crystal; symmetry; case; functional; remark; result
In2AsP; I-42d; temperature: 300, mass of: In, mass: 70.6; Boltzmann equation in r2SCAN+rVV10, with In's mass set to 70.6; -; "mean lattice thermal conductivity at 300 K by the Boltzmann equation in r2SCAN, with one element's mass changed 23.35 W/(m K); lattice thermal conductivity in its best direction at 300 K by the Boltzmann equation in r2SCAN, with one element's mass changed 23.77 W/(m K); lattice thermal conductivity in its worst direction at 300 K by the Boltzmann equation in r2SCAN, with one element's mass changed 22.50 W/(m K); ratio of the best direction's lattice thermal conductivity to the worst's at 300 K by the Boltzmann equation in r2SCAN, with one element's mass changed 1.06; mean lattice thermal conductivity with one isotope of each element at 300 K by the Boltzmann equation in r2SCAN, with one element's mass changed 23.37 W/(m K); mean width of the phonons, as a share of their frequency, at 300 K by the Boltzmann equation in r2SCAN, with one element's mass changed 0.88 %"
HfTeSe4; P2/m; temperature: 300, mass of: Te, mass: 178.5; Boltzmann equation in r2SCAN+rVV10, with Te's mass set to 178.5; -; "mean lattice thermal conductivity at 300 K by the Boltzmann equation in r2SCAN, with one element's mass changed 4.42 W/(m K); lattice thermal conductivity in its best direction at 300 K by the Boltzmann equation in r2SCAN, with one element's mass changed 5.98 W/(m K); lattice thermal conductivity in its worst direction at 300 K by the Boltzmann equation in r2SCAN, with one element's mass changed 1.32 W/(m K); ratio of the best direction's lattice thermal conductivity to the worst's at 300 K by the Boltzmann equation in r2SCAN, with one element's mass changed 4.52; mean lattice thermal conductivity with one isotope of each element at 300 K by the Boltzmann equation in r2SCAN, with one element's mass changed 4.45 W/(m K); mean width of the phonons, as a share of their frequency, at 300 K by the Boltzmann equation in r2SCAN, with one element's mass changed 3.94 %"
CuCd2BS4; I-4, no. 82; temperature: 300, mass of: Cd, mass: 200.6; Boltzmann equation in r2SCAN, with Cd's mass set to 200.6; -; "mean lattice thermal conductivity at 300 K by the Boltzmann equation in r2SCAN, with one element's mass changed 3.40 W/(m K); lattice thermal conductivity in its best direction at 300 K by the Boltzmann equation in r2SCAN, with one element's mass changed 3.77 W/(m K); lattice thermal conductivity in its worst direction at 300 K by the Boltzmann equation in r2SCAN, with one element's mass changed 2.65 W/(m K); ratio of the best direction's lattice thermal conductivity to the worst's at 300 K by the Boltzmann equation in r2SCAN, with one element's mass changed 1.43; mean lattice thermal conductivity with one isotope of each element at 300 K by the Boltzmann equation in r2SCAN, with one element's mass changed 3.47 W/(m K); mean width of the phonons, as a share of their frequency, at 300 K by the Boltzmann equation in r2SCAN, with one element's mass changed 2.70 %"
InGeSe3; P-31m, no. 162; temperature: 300, mass of: Se, mass: 127.6; Boltzmann equation in r2SCAN+rVV10, with Se's mass set to 127.6; -; "mean lattice thermal conductivity at 300 K by the Boltzmann equation in r2SCAN, with one element's mass changed 3.25 W/(m K); lattice thermal conductivity in its best direction at 300 K by the Boltzmann equation in r2SCAN, with one element's mass changed 4.33 W/(m K); lattice thermal conductivity in its worst direction at 300 K by the Boltzmann equation in r2SCAN, with one element's mass changed 1.11 W/(m K); ratio of the best direction's lattice thermal conductivity to the worst's at 300 K by the Boltzmann equation in r2SCAN, with one element's mass changed 3.89; mean lattice thermal conductivity with one isotope of each element at 300 K by the Boltzmann equation in r2SCAN, with one element's mass changed 3.31 W/(m K); mean width of the phonons, as a share of their frequency, at 300 K by the Boltzmann equation in r2SCAN, with one element's mass changed 1.82 %"
MgZn2S3; Cmc2_1, no. 36; temperature: 300, mass of: Mg, mass: 65.4; Boltzmann equation in r2SCAN, with Mg's mass set to 65.4; -; "mean lattice thermal conductivity at 300 K by the Boltzmann equation in r2SCAN, with one element's mass changed 24.54 W/(m K); lattice thermal conductivity in its best direction at 300 K by the Boltzmann equation in r2SCAN, with one element's mass changed 25.30 W/(m K); lattice thermal conductivity in its worst direction at 300 K by the Boltzmann equation in r2SCAN, with one element's mass changed 24.06 W/(m K); ratio of the best direction's lattice thermal conductivity to the worst's at 300 K by the Boltzmann equation in r2SCAN, with one element's mass changed 1.05; mean lattice thermal conductivity with one isotope of each element at 300 K by the Boltzmann equation in r2SCAN, with one element's mass changed 26.29 W/(m K); mean width of the phonons, as a share of their frequency, at 300 K by the Boltzmann equation in r2SCAN, with one element's mass changed 1.65 %"
RaCa2O3; P-3m1, no. 164; temperature: 300, mass of: Ra, mass: 137.3; Boltzmann equation in r2SCAN, with Ra's mass set to 137.3; -; "mean lattice thermal conductivity at 300 K by the Boltzmann equation in r2SCAN, with one element's mass changed 3.08 W/(m K); lattice thermal conductivity in its best direction at 300 K by the Boltzmann equation in r2SCAN, with one element's mass changed 3.30 W/(m K); lattice thermal conductivity in its worst direction at 300 K by the Boltzmann equation in r2SCAN, with one element's mass changed 2.63 W/(m K); ratio of the best direction's lattice thermal conductivity to the worst's at 300 K by the Boltzmann equation in r2SCAN, with one element's mass changed 1.25; mean lattice thermal conductivity with one isotope of each element at 300 K by the Boltzmann equation in r2SCAN, with one element's mass changed 3.09 W/(m K); mean width of the phonons, as a share of their frequency, at 300 K by the Boltzmann equation in r2SCAN, with one element's mass changed 4.49 %"
ilmenite sodium antimonate; R-3, no. 148; temperature: 300, mass of: Na, mass: 54.9; Boltzmann equation in r2SCAN, with Na's mass set to 54.9; -; "mean lattice thermal conductivity at 300 K by the Boltzmann equation in r2SCAN, with one element's mass changed 7.38 W/(m K); lattice thermal conductivity in its best direction at 300 K by the Boltzmann equation in r2SCAN, with one element's mass changed 9.50 W/(m K); lattice thermal conductivity in its worst direction at 300 K by the Boltzmann equation in r2SCAN, with one element's mass changed 3.14 W/(m K); ratio of the best direction's lattice thermal conductivity to the worst's at 300 K by the Boltzmann equation in r2SCAN, with one element's mass changed 3.03; mean lattice thermal conductivity with one isotope of each element at 300 K by the Boltzmann equation in r2SCAN, with one element's mass changed 7.40 W/(m K); mean width of the phonons, as a share of their frequency, at 300 K by the Boltzmann equation in r2SCAN, with one element's mass changed 1.67 %"
antifluorite sodium telluride; -; temperature: 300, mass of: Te, mass: 26.6; Boltzmann equation in r2SCAN, with Te's mass set to 26.6; -; "mean lattice thermal conductivity at 300 K by the Boltzmann equation in r2SCAN, with one element's mass changed 4.77 W/(m K); lattice thermal conductivity in its best direction at 300 K by the Boltzmann equation in r2SCAN, with one element's mass changed 4.77 W/(m K); lattice thermal conductivity in its worst direction at 300 K by the Boltzmann equation in r2SCAN, with one element's mass changed 4.77 W/(m K); ratio of the best direction's lattice thermal conductivity to the worst's at 300 K by the Boltzmann equation in r2SCAN, with one element's mass changed 1.00; mean lattice thermal conductivity with one isotope of each element at 300 K by the Boltzmann equation in r2SCAN, with one element's mass changed 4.79 W/(m K); mean width of the phonons, as a share of their frequency, at 300 K by the Boltzmann equation in r2SCAN, with one element's mass changed 3.33 %"
Mg2CdO3; P-3m1, no. 164; temperature: 300, mass of: Cd, mass: 24.3; Boltzmann equation in r2SCAN, with Cd's mass set to 24.3; -; "mean lattice thermal conductivity at 300 K by the Boltzmann equation in r2SCAN, with one element's mass changed 19.08 W/(m K); lattice thermal conductivity in its best direction at 300 K by the Boltzmann equation in r2SCAN, with one element's mass changed 19.23 W/(m K); lattice thermal conductivity in its worst direction at 300 K by the Boltzmann equation in r2SCAN, with one element's mass changed 18.78 W/(m K); ratio of the best direction's lattice thermal conductivity to the worst's at 300 K by the Boltzmann equation in r2SCAN, with one element's mass changed 1.02; mean lattice thermal conductivity with one isotope of each element at 300 K by the Boltzmann equation in r2SCAN, with one element's mass changed 19.95 W/(m K); mean width of the phonons, as a share of their frequency, at 300 K by the Boltzmann equation in r2SCAN, with one element's mass changed 1.28 %"
ZrSnTe4; Cmc2_1, no. 36; temperature: 300, mass of: Zr, mass: 178.5; Boltzmann equation in r2SCAN+rVV10, with Zr's mass set to 178.5; relaxed again to a volume 10% larger than its try's; "mean lattice thermal conductivity at 300 K by the Boltzmann equation in r2SCAN, with one element's mass changed 2.63 W/(m K); lattice thermal conductivity in its best direction at 300 K by the Boltzmann equation in r2SCAN, with one element's mass changed 5.29 W/(m K); lattice thermal conductivity in its worst direction at 300 K by the Boltzmann equation in r2SCAN, with one element's mass changed 0.79 W/(m K); ratio of the best direction's lattice thermal conductivity to the worst's at 300 K by the Boltzmann equation in r2SCAN, with one element's mass changed 6.71; mean lattice thermal conductivity with one isotope of each element at 300 K by the Boltzmann equation in r2SCAN, with one element's mass changed 2.67 W/(m K); mean width of the phonons, as a share of their frequency, at 300 K by the Boltzmann equation in r2SCAN, with one element's mass changed 1.36 %"
ZnIn2GeAs4; I-42m, no. 121; temperature: 300, grain: 20, mass of: Zn, mass: 112.4; Boltzmann equation in r2SCAN+rVV10, with Zn's mass set to 112.4; -; "mean lattice thermal conductivity at 300 K by the Boltzmann equation in r2SCAN, with one element's mass changed 12.05 W/(m K); lattice thermal conductivity in its best direction at 300 K by the Boltzmann equation in r2SCAN, with one element's mass changed 12.27 W/(m K); lattice thermal conductivity in its worst direction at 300 K by the Boltzmann equation in r2SCAN, with one element's mass changed 11.62 W/(m K); ratio of the best direction's lattice thermal conductivity to the worst's at 300 K by the Boltzmann equation in r2SCAN, with one element's mass changed 1.06; mean lattice thermal conductivity with one isotope of each element at 300 K by the Boltzmann equation in r2SCAN, with one element's mass changed 12.23 W/(m K); mean width of the phonons, as a share of their frequency, at 300 K by the Boltzmann equation in r2SCAN, with one element's mass changed 1.02 %"
gallium(II) sulfide; R3m, no. 160; temperature: 300, mass of: Ga, mass: 27.0; Boltzmann equation in r2SCAN+D4, with Ga's mass set to 27; -; "mean lattice thermal conductivity at 300 K by the Boltzmann equation in r2SCAN, with one element's mass changed 41.29 W/(m K); lattice thermal conductivity in its best direction at 300 K by the Boltzmann equation in r2SCAN, with one element's mass changed 60.42 W/(m K); lattice thermal conductivity in its worst direction at 300 K by the Boltzmann equation in r2SCAN, with one element's mass changed 3.03 W/(m K); ratio of the best direction's lattice thermal conductivity to the worst's at 300 K by the Boltzmann equation in r2SCAN, with one element's mass changed 19.92; mean lattice thermal conductivity with one isotope of each element at 300 K by the Boltzmann equation in r2SCAN, with one element's mass changed 43.14 W/(m K); mean width of the phonons, as a share of their frequency, at 300 K by the Boltzmann equation in r2SCAN, with one element's mass changed 0.54 %"
wurtzite-stannite copper cadmium germanium sulfide; -; temperature: 300, mass of: Ge, mass: 28.1; Boltzmann equation in r2SCAN, with Ge's mass set to 28.1; -; "mean lattice thermal conductivity at 300 K by the Boltzmann equation in r2SCAN, with one element's mass changed 4.34 W/(m K); lattice thermal conductivity in its best direction at 300 K by the Boltzmann equation in r2SCAN, with one element's mass changed 4.77 W/(m K); lattice thermal conductivity in its worst direction at 300 K by the Boltzmann equation in r2SCAN, with one element's mass changed 3.59 W/(m K); ratio of the best direction's lattice thermal conductivity to the worst's at 300 K by the Boltzmann equation in r2SCAN, with one element's mass changed 1.33; mean lattice thermal conductivity with one isotope of each element at 300 K by the Boltzmann equation in r2SCAN, with one element's mass changed 4.41 W/(m K); mean width of the phonons, as a share of their frequency, at 300 K by the Boltzmann equation in r2SCAN, with one element's mass changed 3.11 %"
Ga2Ge2S5; Pna21; temperature: 300, mass of: Ge, mass: 118.7; Boltzmann equation in r2SCAN, with Ge's mass set to 118.7; -; "mean lattice thermal conductivity at 300 K by the Boltzmann equation in r2SCAN, with one element's mass changed 2.69 W/(m K); lattice thermal conductivity in its best direction at 300 K by the Boltzmann equation in r2SCAN, with one element's mass changed 3.12 W/(m K); lattice thermal conductivity in its worst direction at 300 K by the Boltzmann equation in r2SCAN, with one element's mass changed 2.16 W/(m K); ratio of the best direction's lattice thermal conductivity to the worst's at 300 K by the Boltzmann equation in r2SCAN, with one element's mass changed 1.45; mean lattice thermal conductivity with one isotope of each element at 300 K by the Boltzmann equation in r2SCAN, with one element's mass changed 2.74 W/(m K); mean width of the phonons, as a share of their frequency, at 300 K by the Boltzmann equation in r2SCAN, with one element's mass changed 1.24 %"
ordered Mg0.2Zn0.8S; I-4, no. 82; temperature: 300, grain: 20, mass of: Mg, mass: 65.4; Boltzmann equation in r2SCAN, with Mg's mass set to 65.4; -; "mean lattice thermal conductivity at 300 K by the Boltzmann equation in r2SCAN, with one element's mass changed 27.77 W/(m K); lattice thermal conductivity in its best direction at 300 K by the Boltzmann equation in r2SCAN, with one element's mass changed 28.35 W/(m K); lattice thermal conductivity in its worst direction at 300 K by the Boltzmann equation in r2SCAN, with one element's mass changed 26.62 W/(m K); ratio of the best direction's lattice thermal conductivity to the worst's at 300 K by the Boltzmann equation in r2SCAN, with one element's mass changed 1.07; mean lattice thermal conductivity with one isotope of each element at 300 K by the Boltzmann equation in r2SCAN, with one element's mass changed 30.09 W/(m K); mean width of the phonons, as a share of their frequency, at 300 K by the Boltzmann equation in r2SCAN, with one element's mass changed 1.74 %"
CuGaSnS4; I-4, no. 82; temperature: 300, mass of: Cu, mass: 200.0; Boltzmann equation in r2SCAN+rVV10, with Cu's mass set to 200; -; "mean lattice thermal conductivity at 300 K by the Boltzmann equation in r2SCAN, with one element's mass changed 4.56 W/(m K); lattice thermal conductivity in its best direction at 300 K by the Boltzmann equation in r2SCAN, with one element's mass changed 4.93 W/(m K); lattice thermal conductivity in its worst direction at 300 K by the Boltzmann equation in r2SCAN, with one element's mass changed 4.37 W/(m K); ratio of the best direction's lattice thermal conductivity to the worst's at 300 K by the Boltzmann equation in r2SCAN, with one element's mass changed 1.13; mean lattice thermal conductivity with one isotope of each element at 300 K by the Boltzmann equation in r2SCAN, with one element's mass changed 4.67 W/(m K); mean width of the phonons, as a share of their frequency, at 300 K by the Boltzmann equation in r2SCAN, with one element's mass changed 1.01 %"
NaInS2; R-3m; temperature: 300, mass of: Na, mass: 7.0; Boltzmann equation in r2SCAN, with Na's mass set to 7; -; "mean lattice thermal conductivity at 300 K by the Boltzmann equation in r2SCAN, with one element's mass changed 3.14 W/(m K); lattice thermal conductivity in its best direction at 300 K by the Boltzmann equation in r2SCAN, with one element's mass changed 3.73 W/(m K); lattice thermal conductivity in its worst direction at 300 K by the Boltzmann equation in r2SCAN, with one element's mass changed 1.95 W/(m K); ratio of the best direction's lattice thermal conductivity to the worst's at 300 K by the Boltzmann equation in r2SCAN, with one element's mass changed 1.92; mean lattice thermal conductivity with one isotope of each element at 300 K by the Boltzmann equation in r2SCAN, with one element's mass changed 3.14 W/(m K); mean width of the phonons, as a share of their frequency, at 300 K by the Boltzmann equation in r2SCAN, with one element's mass changed 3.79 %"
chalcopyrite MgSnP2; -; temperature: 300, mass of: Mg, mass: 300.0; Boltzmann equation in r2SCAN, with Mg's mass set to 300; -; "mean lattice thermal conductivity at 300 K by the Boltzmann equation in r2SCAN, with one element's mass changed 12.88 W/(m K); lattice thermal conductivity in its best direction at 300 K by the Boltzmann equation in r2SCAN, with one element's mass changed 13.45 W/(m K); lattice thermal conductivity in its worst direction at 300 K by the Boltzmann equation in r2SCAN, with one element's mass changed 12.60 W/(m K); ratio of the best direction's lattice thermal conductivity to the worst's at 300 K by the Boltzmann equation in r2SCAN, with one element's mass changed 1.07; mean lattice thermal conductivity with one isotope of each element at 300 K by the Boltzmann equation in r2SCAN, with one element's mass changed 14.74 W/(m K); mean width of the phonons, as a share of their frequency, at 300 K by the Boltzmann equation in r2SCAN, with one element's mass changed 0.38 %"
ordered Sc0.25Al0.75N; Cm, no. 8; temperature: 300, mass of: Al, mass: 69.7; Boltzmann equation in r2SCAN, with Al's mass set to 69.7; -; "mean lattice thermal conductivity at 300 K by the Boltzmann equation in r2SCAN, with one element's mass changed 72.55 W/(m K); lattice thermal conductivity in its best direction at 300 K by the Boltzmann equation in r2SCAN, with one element's mass changed 90.71 W/(m K); lattice thermal conductivity in its worst direction at 300 K by the Boltzmann equation in r2SCAN, with one element's mass changed 58.44 W/(m K); ratio of the best direction's lattice thermal conductivity to the worst's at 300 K by the Boltzmann equation in r2SCAN, with one element's mass changed 1.55; mean lattice thermal conductivity with one isotope of each element at 300 K by the Boltzmann equation in r2SCAN, with one element's mass changed 72.57 W/(m K); mean width of the phonons, as a share of their frequency, at 300 K by the Boltzmann equation in r2SCAN, with one element's mass changed 0.40 %"
CaMg14ZnO16; I4/mmm, no. 139; temperature: 300, grain: 20, mass of: Ca, mass: 87.6; Boltzmann equation in r2SCAN, with Ca's mass set to 87.6; -; "mean lattice thermal conductivity at 300 K by the Boltzmann equation in r2SCAN, with one element's mass changed 16.25 W/(m K); lattice thermal conductivity in its best direction at 300 K by the Boltzmann equation in r2SCAN, with one element's mass changed 16.50 W/(m K); lattice thermal conductivity in its worst direction at 300 K by the Boltzmann equation in r2SCAN, with one element's mass changed 16.12 W/(m K); ratio of the best direction's lattice thermal conductivity to the worst's at 300 K by the Boltzmann equation in r2SCAN, with one element's mass changed 1.02; mean lattice thermal conductivity with one isotope of each element at 300 K by the Boltzmann equation in r2SCAN, with one element's mass changed 16.72 W/(m K); mean width of the phonons, as a share of their frequency, at 300 K by the Boltzmann equation in r2SCAN, with one element's mass changed 1.08 %"
HgIn4P4S; R3m, no. 160; temperature: 300, mass of: Hg, mass: 114.8; Boltzmann equation in r2SCAN, with Hg's mass set to 114.8; -; "mean lattice thermal conductivity at 300 K by the Boltzmann equation in r2SCAN, with one element's mass changed 4.94 W/(m K); lattice thermal conductivity in its best direction at 300 K by the Boltzmann equation in r2SCAN, with one element's mass changed 6.34 W/(m K); lattice thermal conductivity in its worst direction at 300 K by the Boltzmann equation in r2SCAN, with one element's mass changed 2.15 W/(m K); ratio of the best direction's lattice thermal conductivity to the worst's at 300 K by the Boltzmann equation in r2SCAN, with one element's mass changed 2.94; mean lattice thermal conductivity with one isotope of each element at 300 K by the Boltzmann equation in r2SCAN, with one element's mass changed 4.96 W/(m K); mean width of the phonons, as a share of their frequency, at 300 K by the Boltzmann equation in r2SCAN, with one element's mass changed 1.86 %"
CdAlBiTe; R3m, no. 160; temperature: 300, mass of: Al, mass: 112.4; Boltzmann equation in r2SCAN+rVV10, with Al's mass set to 112.4; -; "mean lattice thermal conductivity at 300 K by the Boltzmann equation in r2SCAN, with one element's mass changed 5.99 W/(m K); lattice thermal conductivity in its best direction at 300 K by the Boltzmann equation in r2SCAN, with one element's mass changed 6.22 W/(m K); lattice thermal conductivity in its worst direction at 300 K by the Boltzmann equation in r2SCAN, with one element's mass changed 5.52 W/(m K); ratio of the best direction's lattice thermal conductivity to the worst's at 300 K by the Boltzmann equation in r2SCAN, with one element's mass changed 1.13; mean lattice thermal conductivity with one isotope of each element at 300 K by the Boltzmann equation in r2SCAN, with one element's mass changed 6.05 W/(m K); mean width of the phonons, as a share of their frequency, at 300 K by the Boltzmann equation in r2SCAN, with one element's mass changed 1.30 %"
orthorhombic CaZrO3; Pnma; temperature: 300, mass of: Ca, mass: 144.2; Boltzmann equation in r2SCAN, with Ca's mass set to 144.2; -; "mean lattice thermal conductivity at 300 K by the Boltzmann equation in r2SCAN, with one element's mass changed 3.60 W/(m K); lattice thermal conductivity in its best direction at 300 K by the Boltzmann equation in r2SCAN, with one element's mass changed 3.72 W/(m K); lattice thermal conductivity in its worst direction at 300 K by the Boltzmann equation in r2SCAN, with one element's mass changed 3.44 W/(m K); ratio of the best direction's lattice thermal conductivity to the worst's at 300 K by the Boltzmann equation in r2SCAN, with one element's mass changed 1.08; mean lattice thermal conductivity with one isotope of each element at 300 K by the Boltzmann equation in r2SCAN, with one element's mass changed 3.64 W/(m K); mean width of the phonons, as a share of their frequency, at 300 K by the Boltzmann equation in r2SCAN, with one element's mass changed 3.23 %"
zinc-blende beryllium polonide; -; temperature: 300, grain: 20, mass of: Po, mass: 127.6; Boltzmann equation in r2SCAN, with Po's mass set to 127.6; -; "mean lattice thermal conductivity at 300 K by the Boltzmann equation in r2SCAN, with one element's mass changed 94.15 W/(m K); lattice thermal conductivity in its best direction at 300 K by the Boltzmann equation in r2SCAN, with one element's mass changed 94.15 W/(m K); lattice thermal conductivity in its worst direction at 300 K by the Boltzmann equation in r2SCAN, with one element's mass changed 94.15 W/(m K); ratio of the best direction's lattice thermal conductivity to the worst's at 300 K by the Boltzmann equation in r2SCAN, with one element's mass changed 1.00; mean lattice thermal conductivity with one isotope of each element at 300 K by the Boltzmann equation in r2SCAN, with one element's mass changed 94.15 W/(m K); mean width of the phonons, as a share of their frequency, at 300 K by the Boltzmann equation in r2SCAN, with one element's mass changed 0.32 %"
wolframite InTaO4; P2/c; temperature: 300, mass of: In, mass: 45.0; Boltzmann equation in r2SCAN, with In's mass set to 45; -; "mean lattice thermal conductivity at 300 K by the Boltzmann equation in r2SCAN, with one element's mass changed 12.32 W/(m K); lattice thermal conductivity in its best direction at 300 K by the Boltzmann equation in r2SCAN, with one element's mass changed 15.79 W/(m K); lattice thermal conductivity in its worst direction at 300 K by the Boltzmann equation in r2SCAN, with one element's mass changed 9.07 W/(m K); ratio of the best direction's lattice thermal conductivity to the worst's at 300 K by the Boltzmann equation in r2SCAN, with one element's mass changed 1.74; mean lattice thermal conductivity with one isotope of each element at 300 K by the Boltzmann equation in r2SCAN, with one element's mass changed 12.33 W/(m K); mean width of the phonons, as a share of their frequency, at 300 K by the Boltzmann equation in r2SCAN, with one element's mass changed 1.35 %"
NaCu3O2; Ibam, no. 72; temperature: 300, mass of: Na, mass: 87.6; Boltzmann equation in r2SCAN, with Na's mass set to 87.6; -; "mean lattice thermal conductivity at 300 K by the Boltzmann equation in r2SCAN, with one element's mass changed 3.44 W/(m K); lattice thermal conductivity in its best direction at 300 K by the Boltzmann equation in r2SCAN, with one element's mass changed 3.97 W/(m K); lattice thermal conductivity in its worst direction at 300 K by the Boltzmann equation in r2SCAN, with one element's mass changed 2.44 W/(m K); ratio of the best direction's lattice thermal conductivity to the worst's at 300 K by the Boltzmann equation in r2SCAN, with one element's mass changed 1.63; mean lattice thermal conductivity with one isotope of each element at 300 K by the Boltzmann equation in r2SCAN, with one element's mass changed 3.46 W/(m K); mean width of the phonons, as a share of their frequency, at 300 K by the Boltzmann equation in r2SCAN, with one element's mass changed 2.21 %"
perovskite yttrium chromite; -; temperature: 300, mass of: Cr, mass: 27.0; Boltzmann equation in r2SCAN, with Cr's mass set to 27; without scattering by spins; "mean lattice thermal conductivity at 300 K by the Boltzmann equation in r2SCAN, with one element's mass changed 10.01 W/(m K); lattice thermal conductivity in its best direction at 300 K by the Boltzmann equation in r2SCAN, with one element's mass changed 10.11 W/(m K); lattice thermal conductivity in its worst direction at 300 K by the Boltzmann equation in r2SCAN, with one element's mass changed 9.91 W/(m K); ratio of the best direction's lattice thermal conductivity to the worst's at 300 K by the Boltzmann equation in r2SCAN, with one element's mass changed 1.02; mean lattice thermal conductivity with one isotope of each element at 300 K by the Boltzmann equation in r2SCAN, with one element's mass changed 10.04 W/(m K); lattice thermal conductivity along a at 300 K by the Boltzmann equation in r2SCAN, with one element's mass changed 9.99 W/(m K)"
Cr4GeS8; F-43m, no. 216; temperature: 300, mass of: Ge, mass: 28.1; Boltzmann equation in r2SCAN, with Ge's mass set to 28.1; without scattering by spins; "mean lattice thermal conductivity at 300 K by the Boltzmann equation in r2SCAN, with one element's mass changed 12.71 W/(m K); lattice thermal conductivity in its best direction at 300 K by the Boltzmann equation in r2SCAN, with one element's mass changed 12.71 W/(m K); lattice thermal conductivity in its worst direction at 300 K by the Boltzmann equation in r2SCAN, with one element's mass changed 12.71 W/(m K); ratio of the best direction's lattice thermal conductivity to the worst's at 300 K by the Boltzmann equation in r2SCAN, with one element's mass changed 1.00; mean lattice thermal conductivity with one isotope of each element at 300 K by the Boltzmann equation in r2SCAN, with one element's mass changed 12.82 W/(m K); lattice thermal conductivity along a at 300 K by the Boltzmann equation in r2SCAN, with one element's mass changed 12.71 W/(m K)"
MgHg2Te3; Imm2; temperature: 300, mass of: Hg, mass: 112.4; Boltzmann equation in r2SCAN+rVV10, with Hg's mass set to 112.4; -; "mean lattice thermal conductivity at 300 K by the Boltzmann equation in r2SCAN, with one element's mass changed 0.82 W/(m K); lattice thermal conductivity in its best direction at 300 K by the Boltzmann equation in r2SCAN, with one element's mass changed 0.90 W/(m K); lattice thermal conductivity in its worst direction at 300 K by the Boltzmann equation in r2SCAN, with one element's mass changed 0.70 W/(m K); ratio of the best direction's lattice thermal conductivity to the worst's at 300 K by the Boltzmann equation in r2SCAN, with one element's mass changed 1.30; mean lattice thermal conductivity with one isotope of each element at 300 K by the Boltzmann equation in r2SCAN, with one element's mass changed 0.82 W/(m K); mean width of the phonons, as a share of their frequency, at 300 K by the Boltzmann equation in r2SCAN, with one element's mass changed 6.50 %"
CuHg2GaS4; I-4, no. 82; temperature: 300, mass of: Ga, mass: 291.0; Boltzmann equation in r2SCAN, with Ga's mass set to 291; -; "mean lattice thermal conductivity at 300 K by the Boltzmann equation in r2SCAN, with one element's mass changed 1.08 W/(m K); lattice thermal conductivity in its best direction at 300 K by the Boltzmann equation in r2SCAN, with one element's mass changed 1.08 W/(m K); lattice thermal conductivity in its worst direction at 300 K by the Boltzmann equation in r2SCAN, with one element's mass changed 1.08 W/(m K); ratio of the best direction's lattice thermal conductivity to the worst's at 300 K by the Boltzmann equation in r2SCAN, with one element's mass changed 1.01; mean lattice thermal conductivity with one isotope of each element at 300 K by the Boltzmann equation in r2SCAN, with one element's mass changed 1.09 W/(m K); mean width of the phonons, as a share of their frequency, at 300 K by the Boltzmann equation in r2SCAN, with one element's mass changed 3.76 %"
CdGa4As4S; R3m, no. 160; temperature: 300, mass of: Cd, mass: 200.6; Boltzmann equation in r2SCAN, with Cd's mass set to 200.6; -; "mean lattice thermal conductivity at 300 K by the Boltzmann equation in r2SCAN, with one element's mass changed 12.94 W/(m K); lattice thermal conductivity in its best direction at 300 K by the Boltzmann equation in r2SCAN, with one element's mass changed 16.84 W/(m K); lattice thermal conductivity in its worst direction at 300 K by the Boltzmann equation in r2SCAN, with one element's mass changed 5.15 W/(m K); ratio of the best direction's lattice thermal conductivity to the worst's at 300 K by the Boltzmann equation in r2SCAN, with one element's mass changed 3.27; mean lattice thermal conductivity with one isotope of each element at 300 K by the Boltzmann equation in r2SCAN, with one element's mass changed 13.27 W/(m K); mean width of the phonons, as a share of their frequency, at 300 K by the Boltzmann equation in r2SCAN, with one element's mass changed 0.70 %"
CuAlSeS; I2_12_12_1, no. 24; temperature: 300, mass of: Al, mass: 69.7; Boltzmann equation in r2SCAN, with Al's mass set to 69.7; -; "mean lattice thermal conductivity at 300 K by the Boltzmann equation in r2SCAN, with one element's mass changed 6.07 W/(m K); lattice thermal conductivity in its best direction at 300 K by the Boltzmann equation in r2SCAN, with one element's mass changed 6.25 W/(m K); lattice thermal conductivity in its worst direction at 300 K by the Boltzmann equation in r2SCAN, with one element's mass changed 5.73 W/(m K); ratio of the best direction's lattice thermal conductivity to the worst's at 300 K by the Boltzmann equation in r2SCAN, with one element's mass changed 1.09; mean lattice thermal conductivity with one isotope of each element at 300 K by the Boltzmann equation in r2SCAN, with one element's mass changed 6.11 W/(m K); mean width of the phonons, as a share of their frequency, at 300 K by the Boltzmann equation in r2SCAN, with one element's mass changed 2.74 %"